First-principles data

With r2SCAN+U fit to orders, mean field, we obtain for 1T-MnO2 (space group P-3m1, No. 164) (transition: Curie) a MFA Curie temperature from a fit to different magnetic orderings of 150 K.

Calculations on LiCrVSe3 (space group R-3) (transition: Curie) with r2SCAN+rVV10 fit to orders, mean field yield a MFA Curie temperature from a fit to different magnetic orderings of 308 K.

With r2SCAN+U fit to orders, mean field, we obtain for ilmenite-type NiMnO3 a MFA Curie temperature from a fit to different magnetic orderings of 307 K.

With r2SCAN fit to orders, mean field, we obtain for KCrTe2 (space group Fd-3m, No. 227) (transition: Curie) a MFA Curie temperature from a fit to different magnetic orderings of 594 K.

Calculations on NiFe2TiO6 (space group R3) (transition: Curie) with r2SCAN+U fit to orders, mean field yield a MFA Curie temperature from a fit to different magnetic orderings of 280 K.

Calculations on NiF3 (space group R-3) with r2SCAN+U fit to orders, mean field yield a MFA Curie temperature from a fit to different magnetic orderings of 99 K.

With r2SCAN+rVV10 fit to orders, mean field, we obtain for Cr2SbAsO6 (space group R3) (transition: Curie) a MFA Curie temperature from a fit to different magnetic orderings of 424 K.

Calculations on V3O2F4 (space group P41212, No. 92) (transition: Curie) with r2SCAN+rVV10 fit to orders yield a MFA Curie temperature from a fit to different magnetic orderings of 773 K, a Weiss temperature θ from a fit to spin-configuration energies of 772 K, a magnon band width W_mag (fit to spin configurations) of 286 meV and a spin-wave stiffness constant from a fit to the energies of magnetic configurations of 197 meV Å².

Calculations on K2CrCl4 (space group Cmce, No. 64) with r2SCAN+rVV10 fit to orders, mean field yield a MFA Curie temperature from a fit to different magnetic orderings of 557 K.

Calculations on Bi2NiMnO6 (space group R3, No. 146) with r2SCAN+U fit to orders, mean field yield a MFA Curie temperature from a fit to different magnetic orderings of 221 K.

Calculations on NiMn7O12 (space group C2/c) (transition: Curie) with r2SCAN+U fit to orders yield a MFA Curie temperature from a fit to different magnetic orderings of 273 K, a Weiss temperature θ from a fit to spin-configuration energies of 192 K, a magnon band width W_mag (fit to spin configurations) of 99 meV and a spin-wave stiffness constant from a fit to the energies of magnetic configurations of 30 meV Å².

Calculations on V(PO4)F (space group C2/c) with r2SCAN+U fit to orders, mean field yield a MFA Curie temperature from a fit to different magnetic orderings of 13 K.

With r2SCAN+U fit to orders, mean field, we obtain for Cs3Co2Fe2O8 (space group C2, No. 5) (transition: Curie) a MFA Curie temperature from a fit to different magnetic orderings of 1910 K.

With r2SCAN+U fit to orders, mean field, we obtain for Mn2TiTcO6 (space group R3, No. 146) (transition: Curie) a MFA Curie temperature from a fit to different magnetic orderings of 525 K.

With r2SCAN+U fit to orders, we obtain for LiCrVF6 (space group P-31c, No. 163) (transition: Curie) a MFA Curie temperature from a fit to different magnetic orderings of 95 K, a Weiss temperature θ from a fit to spin-configuration energies of 95 K, a magnon band width W_mag (fit to spin configurations) of 33 meV and a spin-wave stiffness constant from a fit to the energies of magnetic configurations of 33 meV Å².

Calculations on V2O3F (space group Amm2, No. 38) (transition: Curie) with r2SCAN+U fit to orders, mean field yield a MFA Curie temperature from a fit to different magnetic orderings of 321 K.